When the (100) CaMgPd surface [Pnma, orthorhombic] (d_slab = 14.5 Å) is calculated with vdW-DF3-opt1 (remark: doubtful: it includes the strain energy of another functional's geometry), the E_surf is 1.16 J/m2. When Cu2SnTe2S [Cc, monoclinic] is calculated with DFT-r2SCAN, the mean atomic volume is 25.5 Å³/atom. We ran DFT-r2SCAN on the (0001) PdAu3 surface [P6_3/mmc, hexagonal] (d_slab = 9.4 Å) and found that its E_surf is 1.05 J/m2. We ran r2SCAN+rVV10 on Cu3Sn [P63/mmc] and found that its DOS near EF (about ±0.4 eV) is 0.247 states/eV per atom.